- 1L SnSe2 contacted by In(101): r²SCAN+rVV10 work of separation without relaxation 0.860 J/m², out-of-plane spacing between the 2D layer and the electrode 2.51 Å, work function Φ of the contact 3.98 eV, ΔE_vac on adding the sheet 1.07 eV
- 1L MoS2 contacted by V(100): r²SCAN+rVV10 (remark: the sheet didn't stay whole) work of separation without relaxation 4.90 J/m², out-of-plane spacing between the 2D layer and the electrode 1.69 Å, work function Φ of the contact 3.93 eV, ΔE_vac on adding the sheet 1.38 eV
- 1L SnS contacted by NiAl(110): r²SCAN+rVV10 work of separation without relaxation 1.07 J/m², out-of-plane spacing between the 2D layer and the electrode 2.53 Å, work function Φ of the contact 4.89 eV, ΔE_vac on adding the sheet -0.688 eV
- 1L SnSe2 contacted by Sc(0001): r²SCAN+rVV10 (remark: the sheet didn't stay whole) work of separation without relaxation 6.77 J/m², out-of-plane spacing between the 2D layer and the electrode 1.77 Å, work function Φ of the contact 3.69 eV, ΔE_vac on adding the sheet 1.98 eV
- 1L GaSe contacted by Ru(0001): r²SCAN+rVV10 work of separation without relaxation 1.18 J/m², out-of-plane spacing between the 2D layer and the electrode 2.35 Å, work function Φ of the contact 5.07 eV, ΔE_vac on adding the sheet -0.818 eV
- 1L MoSe2 contacted by graphite: r²SCAN+rVV10 work of separation without relaxation 0.327 J/m², out-of-plane spacing between the 2D layer and the electrode 3.54 Å, work function Φ of the contact 4.30 eV, ΔE_vac on adding the sheet 0.218 eV
- 1L ZrS3 contacted by Pb(111): r²SCAN+rVV10 work of separation without relaxation 0.422 J/m², out-of-plane spacing between the 2D layer and the electrode 3.31 Å, work function Φ of the contact 3.83 eV, ΔE_vac on adding the sheet 0.896 eV
- 1L ZrSe3 contacted by NbS2: r²SCAN+rVV10 work of separation without relaxation 0.297 J/m², out-of-plane spacing between the 2D layer and the electrode 3.35 Å, work function Φ of the contact 6.24 eV, ΔE_vac on adding the sheet -0.620 eV
- monolayer PdS2 on Sb(0001): r²SCAN+rVV10 work of separation without relaxation 0.337 J/m², out-of-plane spacing between the 2D layer and the electrode 2.85 Å, work function Φ of the contact 4.41 eV, ΔE_vac on adding the sheet 0.107 eV
- 1L HfS2 contacted by Pb(111): r²SCAN+rVV10 work of separation without relaxation 0.482 J/m², out-of-plane spacing between the 2D layer and the electrode 3.12 Å, work function Φ of the contact 3.84 eV, ΔE_vac on adding the sheet 1.24 eV
- 1L Bi2Se3 contacted by TiN(110): r²SCAN+rVV10 (remark: the sheet didn't stay whole) work of separation without relaxation 2.67 J/m², out-of-plane spacing between the 2D layer and the electrode 2.26 Å, work function Φ of the contact 3.08 eV, ΔE_vac on adding the sheet 1.86 eV
- 1L ZrSe2 contacted by NiAl(110): r²SCAN+rVV10 work of separation without relaxation 0.689 J/m², out-of-plane spacing between the 2D layer and the electrode 2.46 Å, work function Φ of the contact 4.89 eV, ΔE_vac on adding the sheet 0.0528 eV
- monolayer SnO on Nb(110): r²SCAN+rVV10 work of separation without relaxation 1.57 J/m², out-of-plane spacing between the 2D layer and the electrode 2.50 Å, work function Φ of the contact 4.70 eV, ΔE_vac on adding the sheet -0.864 eV
- monolayer antimonene on Sc(0001): r²SCAN+rVV10 (remark: the sheet didn't stay whole) work of separation without relaxation 3.23 J/m², out-of-plane spacing between the 2D layer and the electrode 2.26 Å, work function Φ of the contact 3.50 eV, ΔE_vac on adding the sheet 0.792 eV
- 1L GaS contacted by TaSe2: r²SCAN+rVV10 work of separation without relaxation 0.251 J/m², out-of-plane spacing between the 2D layer and the electrode 3.40 Å, work function Φ of the contact 5.61 eV, ΔE_vac on adding the sheet -0.179 eV
- 1L GeS contacted by Sb(0001): r²SCAN+rVV10 work of separation without relaxation 0.317 J/m², out-of-plane spacing between the 2D layer and the electrode 3.16 Å, work function Φ of the contact 4.30 eV, ΔE_vac on adding the sheet 0.0653 eV
- 1L MoSe2 contacted by AuIn2(111): r²SCAN+rVV10 work of separation without relaxation 0.441 J/m², out-of-plane spacing between the 2D layer and the electrode 2.89 Å, work function Φ of the contact 4.20 eV, ΔE_vac on adding the sheet 0.260 eV
- 1L PtTe2 contacted by TaS2: r²SCAN+rVV10 work of separation without relaxation 0.360 J/m², out-of-plane spacing between the 2D layer and the electrode 3.23 Å, work function Φ of the contact 6.14 eV, ΔE_vac on adding the sheet -1.20 eV
- 1L GaSe contacted by Ir(111): r²SCAN+rVV10 work of separation without relaxation 0.911 J/m², out-of-plane spacing between the 2D layer and the electrode 2.44 Å, work function Φ of the contact 5.59 eV, ΔE_vac on adding the sheet -1.28 eV
- 1L HfS2 contacted by In(001): r²SCAN+rVV10 work of separation without relaxation 0.474 J/m², out-of-plane spacing between the 2D layer and the electrode 3.00 Å, work function Φ of the contact 4.06 eV, ΔE_vac on adding the sheet 1.03 eV
- 1L WSi2N4 contacted by RuAl(110): r²SCAN+rVV10 work of separation without relaxation 0.415 J/m², out-of-plane spacing between the 2D layer and the electrode 3.33 Å, work function Φ of the contact 4.88 eV, ΔE_vac on adding the sheet -0.776 eV
- 1L SnSe contacted by Pd(111): r²SCAN+rVV10 work of separation without relaxation 1.94 J/m², out-of-plane spacing between the 2D layer and the electrode 2.16 Å, work function Φ of the contact 5.32 eV, ΔE_vac on adding the sheet -1.23 eV
- 1L WSi2N4 contacted by Mo(110): r²SCAN+rVV10 work of separation without relaxation 0.850 J/m², out-of-plane spacing between the 2D layer and the electrode 2.40 Å, work function Φ of the contact 4.85 eV, ΔE_vac on adding the sheet -1.69 eV
- monolayer GaS on Ni(100): r²SCAN+rVV10 work of separation without relaxation 1.25 J/m², out-of-plane spacing between the 2D layer and the electrode 1.98 Å, work function Φ of the contact 5.03 eV, ΔE_vac on adding the sheet -0.633 eV